PBEsol+D3 gives the (100) surface of Ca2ZnNAs [P21/m] (12.7 Å film) a calculated bandgap of 0.77 eV.
HSE06 hybrid DFT predicts that MoPdSe₄ [P2₁/c, monoclinic] (remark: doubtful: the cell and its end members may not have kept one structure) has a ΔH_mix relative to PdSe₂ (Pa3̄) and MoSe₂ (Pa3̄) of 35.23 meV atom⁻¹.
BEEF-vdW gives an O3-sodium titanium disulfide(112̄0) slab (d_slab = 10.4 Å) a vacuum work function of 3.95 eV.
BEEF-vdW gives ordered SrGa₀.₅Al₃.₅ [P4̄m2, tetragonal] an electronic density of states near the Fermi level (within about 0.4 eV) of 0.262 states/eV per atom.
MGGAC predicts that S substituting for O (5-fold site) in LaFeO3 [Pnma] (1 in 24) has an electronic density of states near the Fermi level (within about 0.4 eV) of 0.118 states/eV per atom, a DOS spin polarization near E_F of -86.52 % and a largest atomic spin magnetic moment of 4.069 μB.
HSE06 hybrid DFT gives oxygen-site hydrogen (HO) (6-fold site) in hexagonal yttrium oxide [P3̄m1, trigonal] (5.56% H substitution) a calculated maximum gap around the Fermi energy of 5.080 eV and a calculated E_gap (HOMO-LUMO) of 0.000 eV. When undoped Y2O3 (Ia-3) is measured, the band gap is 5.7 eV.
HSE06 hybrid DFT gives silicon-site lead (PbSi) in indium disilicate (In₂Si₂O₇) [Fd3̄m, cubic] (1 out of 8) a calculated maximum gap around the Fermi energy of 3.278 eV and a calculated E_gap (HOMO-LUMO) of 3.278 eV.
r2SCAN meta-GGA gives an YTe₂(100) slab [P4/nmm, tetragonal] (d_slab = 19.7 Å) a nearest-neighbor distance averaged over all atoms of 3.114 Å, a vertical distance between the film's topmost and bottommost nuclei of 18.98 Å and a minimum nearest-neighbour distance of 3.016 Å.
DFT (PBEsol) predicts that a neutral vacancy on the zinc sublattice (VZn) in Sc₄Rh₂CuZn [R3̄m, rhombohedral] (32-atom supercell, referenced to the pure elements) has a formation enthalpy of 0.96 eV.
HSE12s gives a neutral Nb vacancy in NbTi2Si3C6 [P3m1] (48-atom cell) an electronic density of states near the Fermi level (within about 0.4 eV) of 0.106 states/eV per atom.
DFT (PBEsol) predicts that Li₂TlAsSe₂S₂ [Fmm2, orthorhombic] has a calculated bandgap of 0.98 eV.
r²SCAN-L gives a neutral vacancy on the lithium sublattice (VLi) in LiIr₂AgO₆ [R3, rhombohedral] (40-atom supercell) an electronic density of states near the Fermi level (within about 0.4 eV) of 0.705 states/eV per atom.
HISS predicts that a (110)-oriented slab of calcium stannate (CaSnO₃) (thickness: approx. 12 Å, indexing: ordered cell, substitution: Ba for outermost Ca) (remark: doubtful: the cells may differ in a second way, such as a distortion that only some of them made, so their differences needn't come from the stated change) has a calculated bandgap of 4.29 eV.
DFT-LDA predicts that the (100) surface of CuHgSI [Pna21] (10.6 Å film) has a calculated direct band gap of 1.071 eV.
optB88-vdW gives vanadium-site copper (Cu_V) in orthorhombic vanadium pentoxide [Pmmn, orthorhombic] (1 out of 8) a cell spin magnetic moment of 2.003 μB and a largest atomic spin magnetic moment of 1.123 μB.
DFT (PBEsol) predicts that Nb₄WGe₃ [C2/c, monoclinic] (remark: doubtful: the average over energy may be far from the value at the Fermi level itself, and can even change the other way) has an electronic density of states near the Fermi level (within about 0.4 eV) of 0.545 states/eV per atom.